[r2SCAN] W2GaC [P63/mmc]: crystallographic density D_x = 14.09 g/cc, formation energy with respect to competing phases = 225 meV per atom, cohesive energy E_c = 6.49 eV atom⁻¹, D(E_F) = 0.49 per eV per atom